DFT results

rhombohedral TiBaO₃ (R3m) / mTASK / calculated largest energy gap near the Fermi level 3.553 eV / calculated occupied-unoccupied gap 3.553 eV; vs measured: TiBaO3 (tetragonal perovskite): band gap = 3.2 eV (approximate value)
SnZr₂ (I4/mmm), neutral interstitial Zr (Zrᵢ), 27-site supercell / r²SCAN / maximum host-atom displacement Δr_max 0.784 angstrom
HfCaO₃(112̄0) slab (R3̄), 11.0 Å thick / AM05 (remark: doubtful: it includes the strain energy of another functional's geometry) / surface energy per unit area 1.3 J/m²
AuIn2SnBi (P3m1) / r²SCAN / a-axis length 4.535 angstrom / lattice parameter c 7.675 angstrom / ρ 9.161 g/cm^3 / mean nearest-neighbour distance 2.869 angstrom / separation of the closest pair of atoms 2.784 angstrom
Hf3GaC (Cmcm), neutral Hf interstitial, 30-atom cell / r2SCAN+D3(BJ)-ATM / density of electronic states g(E) within roughly 0.4 eV on either side of the Fermi level 0.471 states/eV per atom
1T-SnSe2 (P-3m1), Bi substituting for Se, 1 in 18 / r2SCAN+D3(BJ) / a-axis length 3.840 angstrom / lattice parameter c 6.234 angstrom / average distance from the dopant site to its 3 nearest neighbors 3.005 angstrom / atomic volume change ΔΩ/Ω0 0.984 %
CuCo₄Ti₃ (R3̄m) / HSE06 / density of electronic states g(E) within roughly 0.4 eV on either side of the Fermi level 0.455 states/eV per atom
Cu₃Si₂ (R3̄m) / PET-OMat-S (machine-learned potential) / average volume per atom 13 Å³/atom
In₃Pd₂Hf₃(101̄0) slab (P6̄2m), 19.3 Å thick / AM05 / density of electronic states g(E) within roughly 0.2 eV on either side of the Fermi level 0.709 states/eV per atom
TaNb3Ir8 (P1) / OFR2 (remark: doubtful: it includes the strain energy of another functional's geometry) / formation energy -0.6 eV per atom
La3O8 (P-31m) / r²SCAN / formation energy -1.6 eV per atom
CaFeO3 (Pnma), neutral H interstitial, 40-atom cell / HSE06 (remark: doubtful: the cells may differ in a second way, such as a distortion that only some of them made, so their differences needn't come from the stated change) / density of electronic states g(E) within roughly 0.4 eV on either side of the Fermi level 0.066 states/eV per atom
MnSbS₂Cl (Pnma) / PBEsol (remark: not the ground state) / highest spin magnetic moment among all atomic sites 4.309 μ_B
In₅AgY₃ (P31m), neutral interstitial In (Inᵢ), 27-site supercell / PBEsol / density of electronic states g(E) within roughly 0.4 eV on either side of the Fermi level 0.494 states/eV per atom
HfInAgS₃(110) slab (Cmcm), 3.5 Å thick / r²SCAN / surface energy per unit area 0.8 J/m²
Ga₂PdHf₆ (P6̄2m), neutral interstitial Ar atom (Arᵢ), 27-atom cell, μi = μi(pure element) / PBEsol / defect formation energy 6.3 eV